Calculated properties

AgTlTe [#63]; MACE-MPA-0 (machine-learned potential) (remark: doubtful: it relaxed to a cell whose proportions differ from the given one's by over 8%); energy relative to the Pnma phase 7.90 meV atom⁻¹